{"formula": "subsurface interstitial N under the Ru(10-11) surface", "case": "the most weakly bound atom of an adsorbed layer of 4.5 N atoms/nm² (3 per cell), with the others left on the surface, most stable site 2.15 to 4.3 Å deep", "xc": "r²SCAN+rVV10 on rescaled rev-vdW-DF2 geometries", "remark": "the same calculation in rev-vdW-DF2 missed its lab check on pure metals", "energy with respect to surface-adsorbed N [eV]": 2.52}
{"formula": "subsurface interstitial N under the Si/Ti-terminated Ti5Si3(0001) surface", "case": "the most weakly bound atom of an adsorbed layer of 10.4 N atoms/nm² (5 per cell), with the others left on the surface, most stable site 2.15 to 4.3 Å deep", "xc": "r²SCAN+rVV10 on rescaled rev-vdW-DF2 geometries", "remark": "the same calculation in rev-vdW-DF2 missed its lab check on pure metals; the slab may have a lower magnetic state; metastable, as a structure with one of the layer's atoms under the surface lies lower; reference state: metastable, as a structure with one of the layer's atoms under the surface lies lower", "energy with respect to surface-adsorbed N [eV]": -3.37}
{"formula": "subsurface N_i in NbSi2(10-12) (Si termination)", "case": "nitrogen overlayer of 9.8 atoms/nm² (10 per cell), most loosely bound atom at its most stable interstitial site 2.15–4.3 Å deep, others left adsorbed", "xc": "r²SCAN+rVV10 on rescaled rev-vdW-DF2 geometries", "remark": "the same calculation in rev-vdW-DF2 missed its lab check on pure metals; the layer reconstructs the surface, and other reconstructions may be lower", "energy with respect to surface-adsorbed N [eV]": 1.11}